First-principles data

AgCo (P-6m2, No. 187), (11-20) face, thickness t = 6.8 Å by MACE-MPA-0 (machine-learned potential) => surface energy σ 0.86 J/m²
Si2C (Imm2), (100) surface, 8.1 Å film by non-SCC DFTB (tight binding) => surface energy σ 1.65 J/m²
PdSi2Ti (Pmc2_1, No. 26), (010) face, thickness t = 14.3 Å by DFT (PBEsol) => surface energy σ 1.58 J/m²
TaNb2Ru9 (P-3m1), (0001) surface, 6.7 Å film by DFT (PBEsol) => surface energy σ 2.68 J/m²
As2Fe (Pnnm, No. 58), (100) face, thickness t = 5.2 Å by SevenNet-l3i5 (machine-learned potential) => surface energy σ 0.75 J/m²
Heusler ScCu2In (Fm-3m), (110) surface, 6.7 Å film by MACE-MPA-0 (machine-learned potential) => surface energy σ 1.16 J/m²
AsNbPTa (Imm2, No. 44), (010) face, thickness t = 5.1 Å by MACE-MPA-0 (machine-learned potential) => surface energy σ 2.19 J/m²
Cr3Si (Fm-3m, No. 225), (110) face, thickness t = 6.0 Å by PET-OMat-S (machine-learned potential) => surface energy σ 2.27 J/m²